Compound  Theory  Atomic volume [Å3/atom]
tetragonal double perovskite TaYBa2O6  r2SCAN+rVV10  14.9